1. SnSiGe₂ (P-4m2, #115): PBEsol electronic DOS in a window of about ±0.4 eV centered on the Fermi energy 0.073 states/eV per atom, formation energy referenced to the F-43m phases of SiGe and SnGe 46.19 meV per atom
2. Al3In9S14 (Pm): PBEsol electronic DOS in a window of about ±0.4 eV centered on the Fermi energy 0.167 states/eV per atom
3. Hf-Mo compound HfMo₂ (Fd-3m, #227): PBEsol electronic DOS in a window of about ±0.4 eV centered on the Fermi energy 0.576 states/eV per atom
4. Ni-Ru-Al compound Ni₃RuAl₄ (Im-3m, #229): PBEsol electronic DOS in a window of about ±0.4 eV centered on the Fermi energy 0.451 states/eV per atom, modulus of rigidity (Hill average) 79.07 GPa, E_VRH 207.7 GPa, frequency of the highest optical mode at Γ in the computed cell 400.4 cm-1, formation energy referenced to the Pm-3m phases of RuAl and NiAl -18.46 meV per atom, νH 0.313
5. Li-Cd-Pb compound Li₂CdPb (Fm-3m, #225), In on the Cd site (In_Cd), on 1 of 8 sublattice sites: PBE (remark: doubtful) electronic DOS in a window of about ±0.4 eV centered on the Fermi energy 0.272 states/eV per atom
6. Bi₂O₂Te (I4/mmm, #139), neutral Bi antisite on the Te site (Bi_Te), 25-atom supercell: PBE electronic DOS in a window of about ±0.4 eV centered on the Fermi energy 0.166 states/eV per atom
7. Ag-Zn-Cd-Sn compound Ag₃Zn₃CdSn (Pmm2, #25), Ga on the Sn site (Ga_Sn), on 1 of 4 sublattice sites: LDA electronic DOS in a window of about ±0.4 eV centered on the Fermi energy 0.279 states/eV per atom
8. CuRh₂N₂Cl₂ (R3m, #160): PBE electronic DOS in a window of about ±0.4 eV centered on the Fermi energy 0.430 states/eV per atom
9. zirconium tantalum carbide ZrTa₂C₃ (Pmmm, #47): LDA electronic DOS in a window of about ±0.4 eV centered on the Fermi energy 0.297 states/eV per atom
10. B1 CeAs, neutral vacancy on the Ce sublattice (V_Ce), 32-atom supercell: PBEsol electronic DOS in a window of about ±0.4 eV centered on the Fermi energy 4.035 states/eV per atom, electron spin polarization in an energy window around EF 48.21 %, highest spin magnetic moment among all atomic sites 0.486 Bohr magnetons
11. SnSi₂Ge₃ (P3m1, #156): WC electronic DOS in a window of about ±0.4 eV centered on the Fermi energy 0.075 states/eV per atom
12. tungsten molybdenum carbide WMoC (Pna2₁, #33): PBE electronic DOS in a window of about ±0.4 eV centered on the Fermi energy 0.534 states/eV per atom
13. ε-Ag₃Sn (Pmmn, #59): PBEsol electronic DOS in a window of about ±0.4 eV centered on the Fermi energy 0.260 states/eV per atom
14. Nb2CIn MAX phase (P63/mmc): WC electronic DOS in a window of about ±0.4 eV centered on the Fermi energy 0.447 states/eV per atom
15. Li-Ag-In-Bi compound Li₄Ag₂InBi (R3m, #160): r2SCAN electronic DOS in a window of about ±0.4 eV centered on the Fermi energy 0.244 states/eV per atom
16. HfTiS2Se2 (P-3m1): PBE (remark: doubtful) electronic DOS in a window of about ±0.4 eV centered on the Fermi energy 0.242 states/eV per atom